First-principles data

[r2SCAN on HSE06 geometries] alpha-Al₂O₃, Ga_Al-Mg_Al complex, charge 0, spin 1/2, about C1 symmetry, nucleus: O with 3 Al at 1.86 to 1.95 Å and 1 Ga at 2.08 Å, 2.54 Å from the atom with the most spin (remark: in a test radical the isotropic part was over 25% off the all-electron value): isotropic ¹⁷O hyperfine coupling a = -8.61 MHz, axial ¹⁷O hyperfine coupling b (A∥ = a + 2b) = -9.88 MHz
[r2SCAN+rVV10] (101)-oriented alpha-cristobalite SiO₂ with 4.9 Q3 Si-OH surface sites per nm², band of the Si-O stretch of O bonded to Hf and Si (mixed with the Hf-O stretch of O bonded to Hf and Si; one mode per cell) at the reacting site before the step O-HfCl3* + glycol → O-HfCl2(OCH2CH2OH)* + HCl (earlier: HfCl4 binds at O-H and loses Cl as HCl), in-plane cell area of 1.6 nm²: mean length of the stretching bonds = 1.620 Å, Cartesian force constant between the bond's two atoms (along the bond) = 23.5 eV/Å², share of the named motion in the band = 52 %
[LAK + Landauer transport] F in fcc Al (at the Σ3 (112)[1-10] STGB), substitutional solute on the Al site, 1.28 atoms nm⁻² (remark: the same calculation in r2SCAN missed its lab check on pure metals' clean boundaries; may not be converged): specific resistance added to the clean boundary's = 0.080 fΩ m², specific resistance = 0.430 fΩ m², mean electron reflection probability = 37.4 %, Landauer conductance per area = 0.8689 ×10¹⁵ S/m²
[rev-vdW-DF2] reaction [CH3][N]1[Si]2[N]([CH3])[C]12[CH3]* → cyclo[C(CH3)(NCH3)N(CH3)Si]* on Ni/Si-terminated NiSi(010) (axes b < a < c) (remark: this method missed its lab check; further bonds break past the saddle): activation barrier from the adsorbed reactant = 0.31 eV